Calculated properties

Q: What does optB88-vdW//rev-vdW-DF2 give for the reaction SiH2I2* → SiHI2* + H* on Si-terminated PtSi(011) (axes b < a < c) precovered with 17.7 Pt per nm² (simulation cell of 1.58 nm² in the surface plane) (remark: the same calculation in rev-vdW-DF2 missed its lab check on clean surfaces' barriers; a pose with a barely broken bond is lower; an adsorbed state may be short-lived; the saddle is mainly another motion than the bond's breaking)?
A: The reverse barrier referenced to the products adsorbed separately is 1.04 eV.

Q: What does DD-RSH-CAM give for Bi on Mg's site in rutile MgF2 [P42/mnm]?
A: The zero-phonon line for hole capture in charge state 0 is 10.01 eV, the E_rel (h⁺ capture at q = 0) is 1.95 eV, the average phonon energy ⟨ħω⟩ for hole trapping at a defect of charge 0 is 54 meV, the lower bound on the electron–phonon coupling strength (Huang–Rhys S) for hole capture at defect charge 0 is 36.2, the classical NMP hole-capture barrier (initial charge state 0) is 8.34 eV and the vertical emission energy for radiative hole capture by the 0 state is 8.06 eV.

Q: What does optB88-vdW on rev-vdW-DF2 geometries give for an ordered monolayer of the carboxylic acid C13H10O2 (R-COOH → RCOO* + ½ H2, R = biphenyl-4-yl) on adsorbate-free Ag(111) surface (2-molecule cell, 4.63 molecules/nm²) (remark: not checked against measurements; noisy by about 0.05 eV)?
A: The work function Φ of the uncoated substrate is 4.78 eV.

Q: What does optB86b-vdW on r2SCAN geometries give for Y_Si in hexagonal Ti5Si3 [P6_3/mcm] (chemical-potential range limited by precipitation of the pure elements or by vacancies forming spontaneously, without other compounds as competing phases) (remark: not checked against measurements)?
A: The heat of solution of bulk yttrium at the Ti-rich limit is 2.99 eV and the heat of solution of bulk yttrium at the Si-rich limit is 5.06 eV.

Task: estimate the LAK on r2SCAN geometries result for an In atom (neighbours O at 2.07, 2.11, 2.14, 2.15 and 2.35 Å; nearest metal Zn at 3.04 Å; 4.22 Å from the defect) at an O vacancy holding one H (charge 0; as H on metal; the missing O was bonded to 1 In, 1 Ga and 1 Zn; nearest metals In at 2.0 Å, Zn at 2.2 Å, Ga at 2.4 Å, Zn at 3.1 Å and Zn at 3.2 Å) in amorphous In-Ga-Zn oxide (In:Ga:Zn = 1:1:2) (remark: a learned potential made the glass; it may ionize in a larger cell; this form is never the stable one in HSE06).
Answer: l = 0 component of the spin population in the atom's PAW augmentation sphere 0.003 electrons, atomic p spin population (PAW sphere) 0.001 electrons and d component of the site-projected spin magnetisation (PAW sphere) 0.002 electrons

Q: What does ωB97M-V//ωB97X-D3(BJ) give for the gas-phase protolysis Nb((CH3)3CN)(N(CH3)2)3 + (CH3)2NNH2 → Nb(CH3N(CH3)NH)((CH3)3CN)(N(CH3)2)2 + HN(CH3)2?
A: The Eckart-barrier tunneling enhancement factor at the highest saddle point at 100 °C is 2, the Eckart-barrier tunneling enhancement factor at the highest saddle point at 200 °C is 1.5, the Eckart-barrier tunneling enhancement factor at the highest saddle point at 300 °C is 1.4 and the Eckart-barrier tunneling enhancement factor at the highest saddle point at 400 °C is 1.3.

Q: What does optB88-vdW//rev-vdW-DF2 give for the reaction cyclo[CH2CH2CHCHCH]* → CpH* + H* on Mo/Si-terminated tetragonal MoSi2(110) (remark: not checked against measurements)?
A: The ΔE_rxn (species adsorbed separately) is -0.05 eV.

Task: estimate the HISS result for the Si_Hf-W_Hf complex in monoclinic HfO2 [P2_1/c] (M_tot = 1 μ_B at q = +1, M_tot = 2 μ_B at q = 0, metastable state at q = +1).
Answer: mass-weighted displacement ΔQ between charge states +1 and 0 1.63 amu^½ Å and max. atomic displacement, +1/0 0.11 Å

Q: What does HSE06 ΔSCF on r2SCAN geometries give for an In atom (neighbours O at 2.00, 2.03, 2.05 and 2.12 Å; nearest metal Ga at 3.13 Å; 2.39 Å from the defect) at an O vacancy (charge +2; the missing O was bonded to 3 In and 1 Zn; nearest metals Zn at 2.1 Å, In at 2.3 Å, In at 2.4 Å, In at 2.6 Å and Ga at 3.8 Å) in non-crystalline In–Ga–Zn oxide with [In]:[Ga]:[Zn] = 3:1:1 (remark: not checked against measurements; a learned potential made the glass; without the cell's charged background, about 0.2 eV higher per unit of positive charge)?
A: The core-electron binding energy shift ΔCEBE of In 3d from the In mean in the defect-free film is 0.95 eV.

Q: What does DD-r2SCAN give for Tc on Ge's site in rutile GeO2 [P42/mnm] (net spin 1 μB at charge +2 and 2 μB at charge +1) (remark: such barriers missed their lab check, and real ones can be far lower)?
A: The classical barrier for hole capture at charge state +1 (configuration-coordinate diagram) is 0.00 eV and the non-radiative hole-capture barrier by Marcus theory, starting from charge state +1 is 0.00 eV.

Q: What does r2SCAN+rVV10 with HSE06 band edges give for Au_Bi in monoclinic BiSbTe3 [P2/m] (ordered alloy, Au and Bi chemical potentials of 0 and 0 eV, respectively, referenced to the pure elements) (remark: an unsure finite-size correction; not checked against measurements)?
A: The formation energy E_f of the defect with charge -2 for a Fermi level at the top of the valence band is 1.36 eV and the defect formation energy E^f for a mid-gap Fermi level is 0.76 eV.

Task: estimate the binary-encounter-Bethe (BEB) theory on G0W0 levels//ωB97X-D3(BJ) result for gaseous SrMe (name: methylstrontium) (remark: not checked against measurements).
Answer: electron-impact ionisation rate coefficient for Maxwellian electrons at kT = 2 eV 4.3e-15 m³/s, electron-impact ionisation rate coefficient for Maxwellian electrons at kT = 3 eV 1.5e-14 m³/s, electron-impact ionisation rate coefficient for Maxwellian electrons at kT = 5 eV 4.6e-14 m³/s and electron-impact ionisation rate coefficient for Maxwellian electrons at kT = 10 eV 1.3e-13 m³/s

Task: estimate the HSE06 result for the Ag_Zn-S_O complex in wurtzite ZnO [P6_3mc] (most stable configuration of each charge state) (remark: not checked against measurements).
Answer: relaxation volume in charge state 0 17.6 Å³, slope of the defect formation energy versus biaxial strain in the (001) plane (tensile positive) for charge state 0 -250 meV/% and strain derivative of the defect formation energy under uniaxial tension along [100], charge state 0 -71 meV/%

Task: estimate the B3LYP-D4/C-PCM result for the second transition state in the aqueous cleavage of the W-O bond of WO2(OH)-OWO2OH (a cluster model of WO3) by HO2⁻ (keeping its O-O bond) (3 further explicit waters, etchant at 1 mol/L, a path on which the metal first binds the new group; at this point: W-O breaks).
Answer: r(W–O_leaving) 3.163 Å and imaginary frequency (absolute value) 49 cm-1

Task: estimate the r2SCAN+rVV10 result for a regular bond between Si and O near the interface of monoclinic HfO2(001) on non-crystalline SiO2 (0.6 Å into the amorphous SiO2 from interface 1, total charge 0, reaction: Si-O + NH3 → Si-NH2 + H-O) (remark: one path at one site in one model; the bonds that change differ from those named; more than one step, with one saddle converged; not checked against measurements).
Answer: apparent activation energy relative to the separated neutral site and gas-phase NH3 1.10 eV

Task: estimate the LAK on r2SCAN geometries result for an O atom (neighbours Ga at 1.81 Å (which has 3 O), Ga at 1.88 Å (4 O), Ga at 1.97 Å (5 O); 1.96 Å from the defect) at an O vacancy with one H 2.3 Å away (charge 0; as H on metal; the missing O was bonded to 3 Ga; the metals nearest to the vacant site are Ga at 1.6 Å, Ga at 1.7 Å, Ga at 1.9 Å, Zn at 3.2 Å and Ga at 3.3 Å) in amorphous Ga-Zn oxide (Ga:Zn = 5:1) (remark: not checked against measurements; a learned potential made the glass; this form is never the stable one in HSE06).
Answer: ¹⁷O a_iso -45.1 MHz, smallest-magnitude principal value of the ¹⁷O hyperfine tensor -29.2 MHz, oxygen-17 principal hyperfine parameter A of intermediate magnitude -29.4 MHz and oxygen-17 principal hyperfine parameter A of largest magnitude -76.7 MHz